First-principles data

thallium manganese vanadium chloride TlMnVCl<sub>6</sub> (C2) | r2SCAN+U+rVV10 | average volume of thallium atoms by Bader partitioning 32.5 Å3 | average volume of manganese atoms by Bader partitioning 11.2 Å3 | average volume of vanadium atoms by Bader partitioning 9.4 Å3 | average volume of chlorine atoms by Bader partitioning 30.6 Å3
intermetallic CoNi (P-6m2) | DFT-r2SCAN | ρ × λ (worst axis) 6.76 ×10⁻¹⁶ Ω m² | current spin polarization 47 %
strontium thorium bromide SrThBr<sub>6</sub> (Pmma) | r2SCAN+rVV10 | a-axis hole mass m<sub>h</sub>,a 1.6 m_0 | hole eff. mass (b direction) 2.4 m_0 | effective hole mass along the crystallographic c axis 10 m_0
PdBr2 (C2/c) | r2SCAN+rVV10 | average volume of palladium atoms by Bader partitioning 19.3 Å3 | average volume of bromine atoms by Bader partitioning 30.5 Å3
C7H5AgN4 (P21/c) | r2SCAN+rVV10 shifted to the HSE06 gap | n(0) 1.89 | optical permittivity ε<sub>opt</sub> 3.57 | real refractive index (589 nm) 1.94 | zero-frequency electronic birefringence Δn(0) 0.413 | optical anisotropy Δn (589 nm) 0.464 | Abbe number 22
sodium plutonium chloride Na<sub>3</sub>PuCl<sub>8</sub> (P2) | r2SCAN+rVV10 | separation of the two highest valence bands in the VBM spin channel 0.06 eV
cesium rubidium magnesium hydride Cs<sub>2</sub>RbMg<sub>3</sub>H<sub>9</sub> (R-3m) | DFT-HSE06 | calculated minimum direct energy gap 4.46 eV | calculated E<sub>g</sub>^SOC 3.83 eV
titanium tantalum carbide Ti<sub>5</sub>TaC<sub>4</sub> (C2/m) | DFT-r2SCAN | Ti 3d electron count per atom (filled states) 2.8 | Ti 3d-band center vs. E<sub>F</sub> (occupied states) -2.38 eV | Ta 5d electron count per atom (filled states) 3.7 | C 2p electron count per atom (filled states) 3.4 | C 2p-band center vs. E<sub>F</sub> (occupied states) -3.76 eV
Cu<sub>4</sub>Y<sub>3</sub>As<sub>4</sub>O<sub>2</sub> (I4/mmm) | DFT-r2SCAN | mean net atomic charge of Y from Bader analysis 2.01 e | mean net atomic charge of Cu from Bader analysis 0.14 e | mean net atomic charge of As from Bader analysis -0.94 e | mean net atomic charge of O from Bader analysis -1.42 e
CuSr<sub>2</sub>O<sub>2</sub>Cl (R-3m) | DFT-r2SCAN | Cu 3d electron count per atom (filled states) 9.5 | Cu 3d-band center vs. VBM (occupied states) -1.19 eV | O 2p electron count per atom (filled states) 5.3 | O 2p-band center vs. VBM (occupied states) -2.64 eV | Cl 3p electron count per atom (filled states) 5.8 | Cl 3p-band center vs. VBM (occupied states) -4.15 eV
KNaCa2Br6 (R3) | r2SCAN with spin–orbit coupling | r2SCAN band gap with spin-orbit coupling 5.22 eV
intermetallic BaAgAu<sub>4</sub>In<sub>2</sub> (R-3m) | DFT-r2SCAN | ratio of absorption cross-section to particle volume for a small sphere suspended in water at wavelengths of 400 to 700 nm 18 μm²/μm³ | ratio of absorption cross-section to particle volume for a small sphere suspended in water at wavelengths of 700 to 1350 nm 3.4 μm²/μm³
calcium gallium tin oxide Ca<sub>3</sub>Ga<sub>3</sub>Sn<sub>2</sub>O<sub>12</sub> (Ia-3d) | DFT-r2SCAN (remark: metallic, and in good metals electrons carry most of the heat) | ratio of bulk modulus to shear modulus 2.55 | compressional wave velocity 6.24 km/s | transverse wave speed c<sub>T</sub> 3.17 km/s | mean acoustic wave velocity 3.55 km/s | Debye temp. 456 K | κ<sub>ph</sub>,min 1.3 W/m-K
YSc2Cu4Ge2Si2 (Immm) | DFT-r2SCAN | average volume of yttrium atoms by Bader partitioning 15.0 Å3 | average volume of scandium atoms by Bader partitioning 11.0 Å3 | average volume of copper atoms by Bader partitioning 14.2 Å3 | average volume of germanium atoms by Bader partitioning 22.6 Å3 | average volume of silicon atoms by Bader partitioning 17.6 Å3
intermetallic TiTaMoCo (P4mm) | DFT-r2SCAN | heat of formation -0.19 eV atom⁻¹
intermetallic Pd<sub>5</sub>Pt<sub>6</sub>Bi (Immm) | DFT-r2SCAN | unscreened plasma frequency 3.33 eV | root-mean-square Fermi velocity 2.24 ×10⁵ m/s | electrical resistivity times electron MFP 11.3 ×10⁻¹⁶ Ω m² | lowest free-carrier plasma energy 3.10 eV | maximum plasma frequency 3.56 eV | ρλ along the most favorable axis 10.5 ×10⁻¹⁶ Ω m²
W2Ni3Ir4 (C2/m), 193Ir Mössbauer spectrum | DFT-r2SCAN | average Mössbauer isomer shift (IS) referenced to iridium metal 0.87 mm/s
cesium potassium vanadium chloride CsKV<sub>2</sub>Cl<sub>8</sub> (R-3) | r2SCAN+U+rVV10 | E above hull 86 meV/atom | mass density 2.53 g/cm3
lanthanum titanium niobium oxide LaTiNbO<sub>6</sub> (P-31c) | DFT-r2SCAN | heat of formation -3.37 eV atom⁻¹
intermetallic Sr<sub>2</sub>Pt<sub>4</sub>Zn<sub>3</sub>Sn (P-4m2) | DFT-r2SCAN | interband ε<sub>2</sub> at 0.5 eV 63 | interband ε<sub>2</sub> at 0.75 eV 58 | interband ε<sub>2</sub> at 1 eV 34 | interband ε<sub>2</sub> at 1.25 eV 31 | interband ε<sub>2</sub> at 1.5 eV 29 | interband ε<sub>2</sub> at 2 eV 15
intermetallic Ta<sub>3</sub>Mo<sub>2</sub>Fe (P4/mmm) | DFT-r2SCAN | interband ε<sub>2</sub> at 3 eV 19 | interband ε<sub>2</sub> at 5 eV 18
Ni<sub>4</sub>Y<sub>2</sub>GeAs<sub>3</sub> (P-4m2) | DFT-r2SCAN | DOS at the Fermi level 0.45 per eV per atom
Te<sub>2</sub>O<sub>3</sub>F<sub>2</sub> (P-1) | r2SCAN+rVV10 | CBM effective mass 0.92 m_0
ZnBeSi2O6 (Ibam) | DFT-r2SCAN | first-neighbor distance r(Si–O) 1.62 Å | first-neighbor distance r(Be–O) 1.63 Å | first-neighbor distance r(Zn–O) 1.96 Å